DFT results

We ran r2SCAN on neutral antisite Fe on the Pd sublattice (FePd) (next to 4 Fe and 8 Pd) in tetragonal FePd7 intermetallic (space group I4/mmm) (periodic cell with 32 atoms) and found that its density of states within about 0.4 eV of the Fermi level is 0.834 states/eV per atom, its spin polarisation near the Fermi level is -32.90 %, its net spin moment of the cell is 25.44 μB and its largest spin moment on one atom is 3.565 μB. When trigonal Ti3Ta4NbC4 (titanium tantalum niobium carbide) (space group P3m1) is calculated with LAK, the density of states within about 0.4 eV of the Fermi level is 0.549 states/eV per atom. When a neutral B vacancy (site 1 of 3) in BaYB12 (space group P4/mmm) (28-atom cell) is calculated with optPBE-vdW, the density of states within about 0.4 eV of the Fermi level is 0.182 states/eV per atom. We ran vdW-DF2 on a neutral missing Pd atom (VPd) (site 3 of 4) in tetragonal Hf2Pd9Bi intermetallic (space group P4/mmm) (periodic cell with 24 atoms) and found that its density of states within about 0.4 eV of the Fermi level is 0.363 states/eV per atom.